Task: estimate the r2SCAN result for Zr3CuN [Cmcm].
Answer: atomic volume 16.6 Å3/atom

Q: What does r2SCAN+rVV10 give for rhombohedral La₈As₄P₃S [R3̄m]?
A: The position of the reflectivity dip is 480 nm and the reflectance at the dip minimum is 29 %.

Task: estimate the r2SCAN result for monoclinic zirconium selenide Zr₂Se [C2/m].
Answer: small-sphere absorption in water over the 400–700 nm range 19 μm²/μm³ and small-sphere absorption in water over the 700–1350 nm range 6.3 μm²/μm³

Q: What does r2SCAN give for tetragonal barium indium gallium germanide Ba₂InGa₃Ge₄ [P4̄m2]?
A: The shear elastic modulus is 17.6 GPa, the E-modulus is 47.4 GPa, the Poisson's coefficient ν is 0.35, the D_calc is 6.14 g/cc, the bulk modulus under hydrostatic loading is 52.4 GPa and the elastic anisotropy index Aᵁ is 6.2.